Calculated properties

When a freestanding ZnO thin film with (0001) orientation and 2 cation layers derived from the wurtzite structure (P63mc) (2×2 surface unit cell, area 36 Å², 2 F⁻ added to the positively charged face and an equal number of H⁺ to the negatively charged face) is calculated with PBEsol on r2SCAN+rVV10 geometries (remark: not checked against measurements; sensitive to the arrangement of H), the vacuum level at the polarization's positive face minus that at its negative face is 1.71 eV.
When a substrate-free Hf0.5Zr0.5O2 film with a thickness of 6 cation layers, cut parallel to the (100) plane of the polar Pca21 crystal (polar direction c, Hf/Zr/Hf/Zr plane sequence, each surface loses 1 O and gains as many NH per 26 Å² cell) is calculated with LDA on r2SCAN+rVV10 geometries (remark: not checked against measurements; sensitive to the arrangement of H), the vacuum level at the polarization's positive face minus that at its negative face is -0.20 eV.
When an isolated ZrO2(111) slab of 5 cation planes built from the cubic P-43m phase (at -6% biaxial strain, bare, held to its symmetry) is calculated with r2SCAN on r2SCAN+rVV10 geometries (remark: not checked against measurements; keeps its phase only while its symmetry is held), the vacuum level at the polarization's positive face minus that at its negative face is -0.19 eV.
When a substrate-free HfO2 film with a thickness of 8 cation layers, cut parallel to the (101) plane of the polar Pca21 crystal (polarization along c, NH substituted for O on both surfaces, 1 per surface per 36 Å² cell) is calculated with r2SCAN on r2SCAN+rVV10 geometries (remark: not checked against measurements; it may have no barrier to the lower form; sensitive to the arrangement of H; only metastable), the vacuum level at the polarization's positive face minus that at its negative face is -1.88 eV.
We ran PBEsol on r2SCAN+rVV10 geometries on a freestanding GaN thin film with (0001) orientation and 3 cation layers derived from the wurtzite structure (P63mc) (OH⁻/H⁺ adsorbed on the positive/negative polar surface, 3 of each per 2×2 supercell of area 35 Å²) (remark: not checked against measurements; sensitive to the arrangement of H) and found that its vacuum level at the polarization's positive face minus that at its negative face is 2.39 eV.
We ran HSE06 on r2SCAN+rVV10 geometries on a freestanding AlN thin film with (0001) orientation and 3 cation layers derived from the wurtzite structure (P63mc) (OH⁻/H⁺ adsorbed on the positive/negative polar surface, 3 of each per 2×2 supercell of area 33 Å²) (remark: not checked against measurements; sensitive to the arrangement of H) and found that its vacuum level at the polarization's positive face minus that at its negative face is 0.85 eV.